Q: What does MACE-MPA-0 (machine-learned potential) give for a neutral aluminum self-interstitial in AlN (36-atom cell, Al-rich)?
A: The formation energy is 7.10 eV.